Calculated properties

reaction Al(N(CH3)2)* → Al* + N(CH3)2* on Al/Rh-terminated RhAl(110) precovered with 5.9 P per nm², supercell area of 1.01 nm² / harmonic transition-state theory on r²SCAN+rVV10//rev-vdW-DF2 (remark: the same calculation in rev-vdW-DF2 missed its lab check on clean surfaces' barriers; the surface itself rearranges; the barrier may be too high, as the path starts above the reactants' lowest state) / log10 of the forward rate constant in s⁻¹ (200 °C): -1.1 / log10 of the forward rate constant in s⁻¹ (300 °C): 1.5 / log10 of the forward rate constant in s⁻¹ (400 °C): 3.3 / log10 of the backward rate constant in s⁻¹ (300 °C, per site at unit coverages): 10.8
polar orthorhombic HfO<sub>2</sub> whose cation sites are 6.25% Al and 6.25% Gd, with 3.12% of the O sites vacant to compensate, cell and ions relaxed to zero stress, single Hf<sub>28</sub>Al<sub>2</sub>Gd<sub>2</sub>O<sub>62</sub> SQS cell, single-domain state, 1 along the long axis, 3 along P measured from the fluorite phase / r²SCAN+rVV10 (remark: not checked against measurements; the polar phase is strongly distorted) / piezoelectric constant e31: 0.68 C/m² / piezoelectric constant e32: -0.50 C/m² / piezoelectric constant e15: 0.24 C/m² / piezoelectric constant e24: 1.56 C/m²
gaseous MoCl5(NiPr2), name: pentachloro(diisopropylamido)molybdenum / ωB97X-D3(BJ) / shortest Mo-Cl distance (center to ligand): 2.249 Å / longest Mo-Cl distance (center to ligand): 2.309 Å / Mo-N distance: 2.219 Å / smallest Cl-Mo-Cl angle: 89 degrees / largest Cl-Mo-Cl angle: 177 degrees / smallest Cl-Mo-N angle: 80 degrees
monoclinic ZrO<sub>2</sub> in P2<sub>1</sub>/c, (Ge<sub>Zr</sub> + Ta<sub>Zr</sub>) complex, charge 0, spin 1/2, about C1 symmetry, nucleus: O with 1 Ge at 1.84 Å and 2 Zr at 2.07 to 2.17 Å, 1.84 Å from the atom with the most spin / PBEsol on HSE06 geometries (remark: this charge is never the stable one) / isotropic ¹⁷O hyperfine coupling a: -46.1 MHz / axial ¹⁷O hyperfine coupling b (A∥ = a + 2b): -13.2 MHz / quadrupole coupling eQVzz/h of ¹⁷O: -3.65 MHz / net spin on the atom (in its Voronoi cell): 0.082 electrons